Simulation summary

tetragonal SrTl2In in P4/mmm | r2SCAN meta-GGA | net moment: 0.0 μB per atom